Computed values

1. MgO(100)-supported Sb_4 cluster (bare support), most stable isomer lying flat on the surface: r2SCAN+rVV10 shortest Sb-Sb distance within the cluster 2.79 Å, shortest distance to a surface O atom 2.32 Å, net Bader charge on the cluster -0.28 e, net Hirshfeld spin moment on the cluster 0.0 μB, adhesion energy against the free cluster frozen in this shape (positive if bound) 1.22 eV
2. Sb_4 cluster on a 1T-HfS2 monolayer, most stable isomer lying flat on the surface: r2SCAN+rVV10 (remark: the flat form isn't level) shortest Sb-Sb distance within the cluster 2.77 Å, shortest distance to a surface S atom 3.28 Å, net Bader charge on the cluster 0.22 e, net Hirshfeld spin moment on the cluster 0.1 μB, adhesion energy against the free cluster frozen in this shape (positive if bound) 0.62 eV